Simulation summary

Calculations on a neutral vacant indium site in Cu2 In3 Y3 [P31m, no. 157] (24-atom cell) with HSE06 yield a density of states within about 0.4 eV of the Fermi energy of 0.533 states/eV per atom.
Calculations on rhombohedral Bi with PBEsol+SOC (remark: doubtful) yield a density of states within about 0.4 eV of the Fermi energy of 0.211 states/eV per atom.
With r2SCAN, we obtain for a neutral Ca vacancy (site 1 of 2) in Ca3Mg4La [P4/mmm] (32-atom cell) a density of states within about 0.4 eV of the Fermi energy of 0.911 states/eV per atom.
With r2SCAN+SOC, we obtain for a 2D sheet of Bi1 Cu1 a density of states within about 0.4 eV of the Fermi energy of 0.273 states/eV per atom.
With r2SCAN+rVV10+SOC, we obtain for a neutral gallium-on-palladium antisite defect in Al1 Ga4 Pd1 [I4/mcm, no. 140] (24-atom cell) (remark: doubtful) a density of states within about 0.4 eV of the Fermi energy of 0.269 states/eV per atom.
With LDA, we obtain for Ni7 P4 Sc3 [C2/m, no. 12] a density of states within about 0.4 eV of the Fermi energy of 0.610 states/eV per atom.
With PBEsol, we obtain for Al8 Co1 Ni4 Rh1 [P2/m, no. 10] a density of states within about 0.4 eV of the Fermi energy of 0.265 states/eV per atom and a mixing energy relative to CoNi<sub>2</sub>Al<sub>4</sub> and RhNi<sub>2</sub>Al<sub>4</sub> in the R-3m structure of 1.743 meV/atom.
Calculations on a neutral gallium-on-boron antisite defect in B1 Ga1 Sb2 [R3m, no. 160] (28-atom cell) with rev-vdW-DF2 yield a density of states within about 0.4 eV of the Fermi energy of 0.089 states/eV per atom.
With r2SCAN, we obtain for a zirconium substitutional on scandium in Ge1 Pt5 Sc2 [Pbam, no. 55] (1 in 8) a density of states within about 0.4 eV of the Fermi energy of 0.538 states/eV per atom.
With optB88-vdW, we obtain for ordered Hf<sub>0.5</sub>Zr<sub>0.5</sub>Ge [Pmc2<sub>1</sub>, no. 26] a density of states within about 0.4 eV of the Fermi energy of 0.311 states/eV per atom.
Calculations on Co3 Fe2 Ge1 [P-3m1, no. 164] with r2SCAN+rVV10 yield a density of states within about 0.4 eV of the Fermi energy of 0.306 states/eV per atom, a spin polarization ratio near the Fermi energy of -3.73 % and a largest on-site spin moment of 3.173 μ_B.
Calculations on a boron substitutional on nitrogen in C1 In2 N1 V4 [P-3m1, no. 164] (1 in 4) with r2SCAN yield a density of states within about 0.4 eV of the Fermi energy of 0.707 states/eV per atom.